Simulation summary

HSEsol run on Ga2MoTi3 in No. 123 finished: density of states N(E) averaged over approximately EF ± 0.2 eV = 0.366 states/eV per atom
DFT-r2SCAN run on Ca3GaZn2(11-20) surface in No. 164, 7.7 Å film finished: density of states N(E) averaged over approximately EF ± 0.2 eV = 0.721 states/eV per atom
SG4 run on Sc5PtAu4 in P4/mmm, (101) surface, 13.2 Å film finished: density of states N(E) averaged over approximately EF ± 0.2 eV = 0.743 states/eV per atom
DFT-PBEsol run on GaO4Ru, (001)-cut slab, about 8 Å thick ({101} on the underlying tetragonal axes) finished: density of states N(E) averaged over approximately EF ± 0.2 eV = 0.491 states/eV per atom, electron spin polarization in an energy window around EF = -15.95 %, maximum local spin moment = 0.585 μ_B
DFT-HSE06 run on L12 Cu3Pd in No. 221 finished: density of states N(E) averaged over approximately EF ± 0.2 eV = 0.269 states/eV per atom, ⟨vF⟩ = 9.587 10⁵ m/s
r2SCAN+D3(BJ) run on IrPd2Zn5 in I4/mmm finished: density of states N(E) averaged over approximately EF ± 0.2 eV = 0.247 states/eV per atom
DFT-HSE06 run on Ca2AlSi, (010) film, about 11 Å thick (on the ordered crystal's own axes), with Sr for the outermost Ca finished: density of states N(E) averaged over approximately EF ± 0.2 eV = 0.327 states/eV per atom
r2SCAN+rVV10 run on Ni2As in Fm-3m, (111) surface, 12.5 Å film finished: density of states N(E) averaged over approximately EF ± 0.2 eV = 0.889 states/eV per atom
DFT-PBEsol run on BaGeNi(100) surface in No. 62, 11.7 Å film finished: density of states N(E) averaged over approximately EF ± 0.2 eV = 0.763 states/eV per atom
LDA+SOC run on CoCu2Ni3 in No. 99 finished: density of states N(E) averaged over approximately EF ± 0.2 eV = 1.252 states/eV per atom, maximum local spin moment = 1.568 μ_B, maximum on-site orbital magnetic moment (absolute value) = 0.081 μ_B
DFT-HSE06 run on Cu4MoPt5(101) surface in No. 123, 10.9 Å film finished: density of states N(E) averaged over approximately EF ± 0.2 eV = 0.428 states/eV per atom
r2SCAN+SOC run on HfSi2Ta3 in No. 42 finished: density of states N(E) averaged over approximately EF ± 0.2 eV = 0.525 states/eV per atom
HSE03 run on AgPdSn2(11-20) surface in No. 164, 10.4 Å film finished: density of states N(E) averaged over approximately EF ± 0.2 eV = 0.376 states/eV per atom
DFT-HSE06 run on Ni5Ti3(110) surface in No. 123, 10.8 Å film finished: density of states N(E) averaged over approximately EF ± 0.2 eV = 0.421 states/eV per atom
optB88-vdW run on Ca2GePt2(100) surface in No. 43, 7.3 Å film finished: density of states N(E) averaged over approximately EF ± 0.2 eV = 0.604 states/eV per atom
DFT-PBEsol run on Ti7Cr6 in R-3m, (10-11) surface, 12.3 Å film finished: density of states N(E) averaged over approximately EF ± 0.2 eV = 1.164 states/eV per atom